At the optB88-vdW level, a free-standing 2D crystal of ordered W0.5Mo0.5S2 shows an ionization potential of 6.1 eV.

At the r²SCAN level, a sheet of VSSe (on the lattice of MoSSe) shows an ionization potential of 6.0 eV.

According to GGA-PBE, a sheet of TiSnS4 has an ionization potential of 6.4 eV.

According to GGA-PBEsol, a free-standing 2D crystal of SnO2 (+2% uniaxial strain in its plane, at right angles to a shortest lattice vector) has an ionization potential of 8.3 eV.

At the GGA-PBE level, a free-standing 2D crystal of SnTiZrSe6 shows an ionization potential of 5.5 eV.

According to LDA, a free-standing 2D crystal of ordered In0.75Ga0.25Se0.75S0.25 (-1.5% biaxial strain in its plane) has an ionization potential of 6.0 eV.

At the GGA-PBEsol level, a free-standing 2D crystal of BiSnSbS4 (remark: doubtful) shows an ionization potential of 5.9 eV.

According to PBE+D3(BJ), a sheet of BiAsS3 has an ionization potential of 5.8 eV.

At the GGA-PBE level, a free-standing 2D crystal of SnO shows an ionization potential of 5.1 eV.

According to GGA-PBEsol, a sheet of WTe2 has an ionization potential of 4.7 eV.

At the PBE0@PBE level, a sheet of MoW3Se6Te2 (remark: doubtful) shows an ionization potential of 5.3 eV.

At the HSE level, a free-standing 2D crystal of PtAsF (+3% uniaxial strain in its plane, at right angles to a shortest lattice vector, other dimensions held) (remark: doubtful) shows an ionization potential of 6.7 eV.

According to HSE, a free-standing 2D crystal of VBr3 (+1.5% biaxial strain in its plane) has an ionization potential of 7.3 eV.

At the GGA-PBEsol level, a free-standing 2D crystal of ZrNBr (-2% biaxial strain in its plane) shows an ionization potential of 6.2 eV.

According to r²SCAN, a free-standing 2D crystal of ordered Hf0.5Zr0.5SnS4 has an ionization potential of 7.0 eV.

According to HSE06@PBE, a free-standing 2D crystal of ordered In0.5Ga0.5S0.25Se0.75 (+1.2% biaxial strain in its plane) (remark: doubtful) has an ionization potential of 6.5 eV.